Calculated properties

At the optB88-vdW//rev-vdW-DF2 level, the surface reaction Rh(CH2CHCH2)3_ads → Rh(CH2CHCH2)2(CH2CHCH)_ads + H_ads on Rh(111) with 3.8 × 10¹⁴ cm⁻² of preadsorbed NH (supercell area of 1.57 nm²) (remark: the same calculation in rev-vdW-DF2 missed its lab check on clean surfaces' barriers; it binds differently on the clean surface) shows a ΔE_TS relative to the clean surface (gas-phase reference for both) of 0.51 eV.
At the optB88-vdW//rev-vdW-DF2 level, the reaction H2* → 2 H* on Ru(10-15) precovered with 2.4 (Cp) per nm² (1.69 nm² cell) (remark: the same calculation in rev-vdW-DF2 missed its lab check on clean surfaces' barriers; the search may have missed a lower arrangement of the layer; the clean surface's cell may differ in width) shows a ΔE_TS relative to the clean surface (gas-phase reference for both) of -0.04 eV.
According to r2SCAN+rVV10//rev-vdW-DF2, the dissociation of adsorbed MoOBr3 into adsorbed MoOBr2 and Br on C-precovered Mo(110) (8.9 C atoms per nm²) (supercell area of 1.12 nm²) (remark: the same calculation in rev-vdW-DF2 missed its lab check on clean surfaces' barriers; the layer has a lower arrangement that the search missed; the surface itself rearranges; may include a further rebuilding of the surface; the clean surface was searched harder than the layer) has a ΔE_TS relative to the clean surface (gas-phase reference for both) of 0.25 eV.
At the r2SCAN+rVV10//rev-vdW-DF2 level, the reaction Ir(MeCp)(chd)* → Ir(cyclo[CH2CHCHCHCHCH])(MeCp)* + H* on Ir(111) precovered with 5.6 NH per nm² (1.61 nm² cell, chd: 1,3-cyclohexadiene) (remark: the same calculation in rev-vdW-DF2 missed its lab check on clean surfaces' barriers; the layer has a lower arrangement that the search missed; the search may have missed a lower arrangement of the layer; it binds differently on the clean surface) shows a ΔE_TS relative to the clean surface (gas-phase reference for both) of 0.83 eV.